crystal; case; theory; remark; ¹⁷O NMR quadrupolar coupling parameter C_Q [MHz]; η_Q
a-In-Zn-O (cation ratio In:Zn = 1:5); "O atom (bonded to 2 In and 2 Zn; 3.61 Å from the defect) at an O vacancy holding one H (charge -1; as H on metal; the missing O was bonded to 2 In and 1 Zn; nearest metals In at 1.7 Å, Zn at 1.8 Å, In at 2.6 Å, Zn at 2.8 Å and In at 3.0 Å)"; DFT-r2SCAN; "such values missed their lab check; a learned potential made the glass; it may ionize in a larger cell; metals trap two of the electrons, and in HSE06 such forms are almost never as stable as charge +1; the sign means little, as η is near 1"; -3.39; 0.95